A Zn atom (bonded to 4 O; 3.84 Å from the defect) at interstitial H (charge -1; as H on metal; nearest metals Zn at 1.7 Å, Zn at 1.7 Å, Zn at 2.6 Å, Ga at 2.7 Å and Zn at 2.7 Å) in non-crystalline Ga-Zn oxide of metal composition Ga:Zn = 1:2 was studied in r2SCAN (remark: such values missed their lab check; a learned potential made the glass; usually not the lowest form at this charge), where its ⁶⁷Zn NMR quadrupolar coupling parameter C_Q equals 29.2 MHz and its EFG tensor asymmetry equals 0.19. A Zn atom (bonded to 4 O; 3.81 Å from the defect) at interstitial H (charge -1; as H on metal; nearest metals Zn at 1.7 Å, Zn at 1.7 Å, Ga at 2.9 Å, Zn at 3.1 Å and Ga at 3.4 Å) in a-InGaZnO (In:Ga:Zn = 1:3:6) was studied in LAK on r2SCAN geometries (remark: such values missed their lab check; a learned potential made the glass; usually not the lowest form at this charge), where its ⁶⁷Zn NMR quadrupolar coupling parameter C_Q equals -18.7 MHz. Within r2SCAN, a Zn atom (bonded to 4 O; 2.90 Å from the defect) at interstitial H (charge -1; as a hydroxyl; nearest metals Ga at 2.3 Å, Zn at 2.4 Å, Ga at 2.5 Å, Ga at 2.5 Å and Zn at 2.7 Å) in amorphous Ga-Zn oxide (Ga:Zn = 2:1) (remark: such values missed their lab check; a learned potential made the glass; metals trap two of the electrons; includes a lasting rearrangement of the glass) is found to have a ⁶⁷Zn NMR quadrupolar coupling parameter C_Q of -30.0 MHz and an EFG tensor asymmetry of 0.29. A Zn atom (neighbours O at 1.92, 1.97 and 2.07 Å; H at 1.61 Å; nearest metal Zn at 2.76 Å; 1.61 Å from the defect) at interstitial H (charge -1; as H on metal; nearest metals Zn at 1.6 Å, Zn at 1.7 Å, Zn at 2.7 Å, Zn at 2.9 Å and Zn at 3.0 Å) in non-crystalline Ga-Zn oxide of metal composition Ga:Zn = 1:5 was studied in LAK on r2SCAN geometries (remark: such values missed their lab check; a learned potential made the glass; usually not the lowest form at this charge; includes a lasting rearrangement of the glass), where its ⁶⁷Zn NMR quadrupolar coupling parameter C_Q equals 22.2 MHz and its EFG tensor asymmetry equals 0.32.